First-principles data

Crystal & Symmetry & System & Theory & Remark & Heat of formation [eV per atom] \\
\hline
Sn$_3$S$_2$Se$_4$ & C2/m & two-dimensional structure, 1L & rev-vdW-DF2 & - & -0.32 \\
LiCu$_2$TaSeS$_3$ & Cm & - & DFT (PBEsol) & - & -0.77 \\
ZrAu & P4/nmm & - & SevenNet-0 (machine-learned potential) & - & -0.52 \\
ordered Sc$_3$As$_2$Te$_{0.5}$S$_{0.5}$ & C2/m & - & DFT-LDA & - & -1.60 \\
BaMg$_6$Au$_4$ & P-6m2 & - & r2SCAN+D4 & doubtful: it includes the strain energy of another functional's geometry & -0.56 \\
Ga$_3$N$_2$P & C2 & - & WC & doubtful: it includes the strain energy of another functional's geometry & -0.32 \\
VPt$_2$S$_4$Te$_2$ & C2/m & two-dimensional structure, 1L & DFT-LDA & doubtful: it includes the strain energy of another functional's geometry & -0.39 \\
Ca2Pd6Sn & P-3m1 & - & DFT-LDA & doubtful: it includes the strain energy of another functional's geometry & -0.57 \\